Computed values

Pt (111), bare, reaction hexyne → C6H9* + H* (by C-H scission; hexyne = 3-hexyne), 1.07 nm² cell, gas at 10 Pa; transition-state theory on optB88-vdW//r²SCAN+rVV10 (remark: r2SCAN+rVV10 missed its lab check on sticking probabilities; its electronic state is in doubt); E_a(from adsorbed state, 250 °C) in the Arrhenius rate law 0.89 eV; log k (base 10, k in s⁻¹) for the surface reaction from the adsorbed state at 250 °C 4.1; log10 of the reverse rate constant in s⁻¹ at 250 °C 5.3; decadic logarithm of the reaction probability per incident molecule at 250 °C 0.0
InGaZnO4 (IGZO) (P2/m, no. 10), Rh(Ga), with its cations ordered, in its lowest form at each charge; DD-r²SCAN (remark: not checked against measurements); Ω_rel at q = 0 4.8 Å3
2H-molybdenum diselenide, As(i), in the growth that favours it most, with chemical potentials relative to the elements of 0 eV for As; r²SCAN+rVV10 with HSE06 band edges (remark: a lower state may be missing; not checked against measurements); formation energy E_f of the defect with charge +3 for a Fermi level at the top of the valence band 3.14 eV; formation energy E_f of the defect with charge +2 for a Fermi level at the top of the valence band 3.22 eV; formation energy E_f of the defect with charge +1 for a Fermi level at the top of the valence band 3.63 eV; formation energy E_f of the defect with charge 0 for a Fermi level at the top of the valence band 4.12 eV; formation energy E_f of the defect with charge -1 for a Fermi level at the top of the valence band 4.41 eV; formation energy E_f of the defect with charge -2 for a Fermi level at the top of the valence band 6.63 eV
AlN (wurtzite), Er content 25% of cation sites, stress-free, one quasi-random Al36Er12N48 cell; r2SCAN meta-GGA (remark: not checked against measurements); a-axis length 3.279 Å; c 5.119 Å
tBuOH adsorbed on fluorinated α-Al2O3(0001), with 15.3 bridging F per nm², coverage 0.73 per nm², intact; r²SCAN+rVV10 (remark: not checked against measurements); E_ad (negative values indicate attraction to the surface) -0.35 eV
normal Si–Si bond in the vicinity of the Si0.75Ge0.25(001)/SiO2 interface (Si0.75Ge0.25 at the in-plane lattice constant of Si), 1.6 Å into the Si0.75Ge0.25 from interface 1, total charge 0, reaction: Si-Si + HF → Si-F + H-Si; HSE06 hybrid DFT (remark: one path at one site in one model; not checked against measurements); activation barrier in the forward direction 2.14 eV
S adatom on OH/H-terminated Si(100)-(2×1) (one of each per dimer, all OH on the same side of the row), coverage 0.85 per nm²; r²SCAN+rVV10 (remark: a bond of the surface opens); net Bader charge of the adsorbate -1.38 e; VL shift upon adsorption 0.13 eV; size of the Hirshfeld-partitioned spin moment on the adsorbed species 0.00 μB
one Ir atom on free-standing graphene with a single C vacancy, at 2% biaxial tension; r²SCAN+rVV10 (remark: not checked against measurements; the saddle is unconfirmed; leaving the opening costs more); penetration barrier through the sheet from the landing site 2.51 eV
natively oxidized Cu (modeled by Cu2O(100), 5.6 μ-OH/nm²) vs amorphous SiO2 (4.1 OH/nm²), initial uptake of MoCl5 after the inhibitor (dimethylamino)trimethylsilane (100 Pa; a layer with a one-molecule gap in each cell wherever it stays), precursor at 10 Pa; transition-state theory on r²SCAN+rVV10 (no better than guessing on published processes) (remark: this method missed its lab check on sticking probabilities; first steps on ideal surfaces, not a film's selectivity; one patch of a glass that a learned potential made; the slab has a lower form; this approach missed its lab check on selectivity; uptake on oxidised Cu may be too high); decimal log of the ratio of uptake rates on oxidized Cu and on SiO2 at 250 °C 6.2
GaN (wurtzite), B content 8.33% of cation sites, (0001) film at -2% biaxial strain, one quasi-random Ga44B4N48 cell; r²SCAN+rVV10 (remark: not checked against measurements); ε_11^S (static, ⊥ c) 9.18; κ_33 (static, fixed strain) 10.87
hydroxylated m-ZrO2(-111) with 4.5 bridging OH/nm², MoOCl4 adsorbed, 1.33 nm² cell; r²SCAN+rVV10 (remark: includes a rearrangement of the surface); closest Mo···O contact, Mo of the molecule to O of the surface 2.06 Å; closest Cl···Zr contact, Cl of the molecule to Zr of the surface 2.64 Å; closest Cl···H contact, Cl of the molecule to H of the surface 2.12 Å; largest relative Mo–Cl bond length change (elongation) in the adsorbed molecule 14 %; net Bader charge on the adsorbed molecule -0.42 e
Si(001)–SiO2 interface model 3, Si dangling bond (backed by three Si, a model of the Pb1 centre) with added F (charge 0; 0.2 Å into the Si from the interface; nearest its centre are F at 0.8 Å, Si at 0.8 Å and Si at 2.5 Å) in a stack; PBEsol on HSE06 geometries (remark: atoms' shifts narrowly missed their lab check; one small model of the interface); defect-induced O 1s core-level binding energy shift (initial-state approximation, single atom at 3.8 Å from the defect centre, higher-valued of 2 groups there) 0.04 eV; defect-induced Si 2p core-level binding-energy shift without final-state effects, for an individual atom 3.9 Å from the defect centre 0.01 eV; defect-induced Si 2p core-level binding-energy shift without final-state effects, for an individual atom 4.0 Å from the defect centre -0.06 eV; defect-induced O 1s core-level binding-energy shift without final-state effects, for an individual atom 4.0 Å from the defect centre -0.05 eV; defect-induced Si 2p core-level binding-energy shift without final-state effects, for an individual atom 4.1 Å from the defect centre 0.05 eV; defect-induced Si 2p core-level binding-energy shift without final-state effects, for an individual atom 4.2 Å from the defect centre 0.06 eV
isolated slab with 6 metal-atom layers built from bulk non-polar Pbcn HfO2 in the (100) orientation, indexed on a 4.9 × 5.7 × 5.2 Å cell, bare; r²SCAN+rVV10 (remark: not checked against measurements; the k-mesh can miss a band edge); EA (bulk band edge, mean of both faces) 2.75 eV
isolated neutral Fe–I atom pair, lowest electronic state found, relative to the separate atoms; scalar-relativistic r²SCAN (remark: not checked against measurements); interatomic potential energy U(r) at r = 1.3 Å 43.31 eV; interatomic potential energy U(r) at r = 1.4 Å 27.23 eV; interatomic potential energy U(r) at r = 1.5 Å 16.70 eV; interatomic potential energy U(r) at r = 1.6 Å 9.726 eV; interatomic potential energy U(r) at r = 1.8 Å 2.000 eV; interatomic potential energy U(r) at r = 2 Å -1.313 eV
Σ73 (1 1 12)[1-10] symmetric tilt grain boundary in bcc Ta; RPBE (remark: the same calculation in r2SCAN missed its lab check); interfacial energy of the grain boundary 0.914 J/m^2
W (110), bare, HfCl4 adsorbed on a full inhibitor layer of trimethylamine (bound by NMe3 → C3H8N* + ½ H2; 3.4 per nm²), 1.48 nm² cell; transition-state theory on r²SCAN+rVV10 (remark: not checked against measurements; it binds more strongly between the inhibitors; rates may be too high at low temperature; with estimated vibrations); Arrhenius activation energy of molecular desorption at 250 °C 0.40 eV; log10 of the frequency factor for molecular desorption in s⁻¹ at 250 °C 16.5; log10 of the first-order rate constant for molecular desorption in s⁻¹ at 150 °C 11.6; log10 of the first-order rate constant for molecular desorption in s⁻¹ at 250 °C 12.6
Si-Si scission by OH⁻(aq) (Si model cluster: SiH2F-SiH3), 3 further explicit waters, etchant at 1 mol/L, associative path; ωB97M-V/SMD//B3LYP-D4 (remark: this method missed its lab check; in ωB97M-V/SMD it lies below a neighboring minimum, so is no barrier from that side); Gibbs free energy of TS3 (H transfer) relative to the separated reactants at 25 °C -13.0 kJ mol⁻¹
pristine (100) surface of TiN, reaction Ru(EtCp)2 → C14H17Ru* + H* (by C-H scission, on the surface's metal atoms; Ru(EtCp)2 = bis(ethylcyclopentadienyl)ruthenium) at a full inhibitor layer of acetylacetone (enol) (bound by Hacac → C5H7O2* + ½ H2; 3.4 per nm²), less one molecule per cell,, 1.78 nm² cell; r²SCAN+rVV10 (remark: not checked against measurements; its electronic state is in doubt); saddle-point energy relative to the isolated reactants 1.33 eV; activation barrier relative to the adsorbed state 1.95 eV; change in transition-state energy due to the inhibitor (inhibited − uninhibited, most favorable site on each) 1.00 eV
Au diffusion along the Σ5(310)[001] STGB in fcc Cu; DFT (PBEsol) (remark: the same calculation in r2SCAN missed its lab check); segregation energy, E_seg, with respect to the most stable bulk site in Cu (negative for attraction) -0.68 eV
(101) face of alpha-cristobalite SiO2 carrying 4.9 hydroxyls per square nanometre as single silanols, O atom (in C6H19GaHfN3O2; bonded to H and Ga; accepting an H bond from O) of the adsorbed product of the step Ga-O-H* + Hf(NMe2)4 → Ga-O-Hf(NMe2)3* + HNMe2 (earlier: GaMe3 binds at O-H and loses Me as CH4, then H2O replaces the grafted group's Me with OH, releasing CH4 (twice)), coverage 0.61 per nm²; r²SCAN ΔSCF on r²SCAN+rVV10 geometries (remark: not checked against measurements; the product may have lower forms); E_B(O 1s) − E_B(O 1s of O bonded to 2 H in gas-phase H2O) -1.96 eV; initial-state O 1s chemical shift referenced to O bonded to 2 H atoms in the free H2O molecule 0.42 eV; core-hole screening part of the O 1s CLS relative to O coordinated to 2 H in an isolated H2O molecule -2.38 eV
the reaction Ir(CH2CHCH2)(CH2CHCH)* → Ir(CH2CHCH2)* + CH2CHCH* on Al/Ir-terminated IrAl(110); harmonic transition-state theory on rev-vdW-DF2 (remark: this method missed its lab check on barriers); log10 of the rate constant of the forward reaction in s⁻¹ at 200 °C 0.5; log10 of the rate constant of the forward reaction in s⁻¹ at 300 °C 2.8; log10 of the rate constant of the forward reaction in s⁻¹ at 400 °C 4.4; log10(k_rev/s⁻¹) at 300 °C, per site at unit coverages 9.8
Ni-substituted m-phase HfO2 (P21/c) with a Ni cation fraction of 6.25% and a compensating O-vacancy fraction of 3.12%, stress-free, one quasi-random Hf30Ni2O62 cell; r²SCAN+rVV10; average dynamical charge of Ni, Born (transverse) 2.08 e; average dynamical charge of Hf, Born (transverse) 5.09 e; average dynamical charge of O, Born (transverse) -2.53 e
the reaction Al(C2H5)2* + RhF6* → Al(C2H5)2F* + RhF5* on Al/Rh-terminated RhAl(110); RPBE//rev-vdW-DF2 (remark: only an estimate, as no saddle converged; the top lies below the separated reactants or products); activation barrier from reactants adsorbed at infinite separation -0.98 eV
perovskite SrTiO3, (110) film clamped to the lattice of SrMoO3, space group P1, pseudocubic axes a ≤ b; PBEsol on r²SCAN+rVV10 geometries (remark: this method missed its lab check; its symmetry isn't settled); clamped-ion permittivity ε_∞,a 6.08; ε_∞ along b 6.05; cc component of the high-frequency dielectric tensor ε_∞ 5.85